Simulation summary

Compound; Space group; Case; Functional; Workfunction [eV]
NiHf2P; P2_1/m; (010) slab, 3.6 Å film; MS0; 3.64
AlZrMg; P-62m; (10-10) slab, 13.6 Å film; mTASK; 3.53
SnZr4C2Se; P-6m2; (11-20) slab, 5.1 Å film; HSE03; 3.38
PdSr3Ba; I4mm; (100) slab, 12.1 Å film; BLYP; 0.91